r2SCAN ΔSCF on r2SCAN+rVV10 geometries gives an F atom (bonded to Hf of the surface) of reacted F2 (split into 2 × F (on Hf)) on amorphous HfO2 with 6.7 F per nm² (coverage 0.84 per nm²) (remark: its lab check passed, but had no case like this; one small patch, and a learned potential made the glass; the surface is metastable, as it has a lower form; other products may be lower) a core-level F 1s binding energy (from the vacuum level of the adsorbate-free surface, calibrated to one measured line) of 689.14 eV.